Calculated properties

[DFT (r2SCAN)] zinc-blende GaSb (F-43m), Sb on Ga's site, in its lowest form at each charge (remark: not checked against measurements): isotropic principal value of the elastic dipole (positive if it expands the crystal) (charge 0) = 8.5 eV
[hybrid DFT (HSE06)] zinc blende ZnS, Mn-for-Zn substitution, in its lowest form at each charge (remark: not checked against measurements): isotropic principal value of the elastic dipole (positive if it expands the crystal) (charge 0) = 2.2 eV
[DD-r2SCAN] zinc-blende GaP (F-43m), Nb on Ga's site, in its lowest form at each charge (remark: not checked against measurements): isotropic principal value of the elastic dipole (positive if it expands the crystal) (charge 0) = 4.5 eV
[hybrid DFT (HSE06)] zinc blende gallium(III) arsenide (F-43m, no. 216), Ga on the As site, in its lowest form at each charge: isotropic principal value of the elastic dipole (positive if it expands the crystal) (charge -2, Fermi level at the valence band top) = 3.1 eV